Computed values

La2Pd3InAl4 (space group P-4m2) was studied in r²SCAN, where its interband contribution to ε2 at 0.5 eV equals 85, its interband contribution to ε2 at 0.75 eV equals 43, its interband contribution to ε2 at 1 eV equals 25, its interband contribution to ε2 at 1.25 eV equals 25, its interband contribution to ε2 at 1.5 eV equals 20 and its interband contribution to ε2 at 2 eV equals 15.
AgRuSc4 (space group P4/mmm) was studied in r²SCAN, where its density of electronic states at εF equals 0.72 per eV per atom.
Y3O3Se (space group R-3) was studied in r2SCAN shifted to the HSE06 gap, where its theoretical onset energy in excess of the band gap Eg equals 0.51 eV, its threshold energy for direct absorption of 10 per micrometer equals 1.83 eV, its optical absorption coefficient for vertical transitions at a wavelength of 589 nm equals 15 per μm and its maximum theoretical PV efficiency for a 0.5-micrometer-thick absorber (direct absorption only) equals 18.1 %.
Within r²SCAN, Ni9In2Sb (space group P4/mmm) is found to have a normalized volume derivative of the magnetic moment, (V/M)(dM/dV) of 2.62 and a modulus of hydrostatic compression of 178 GPa.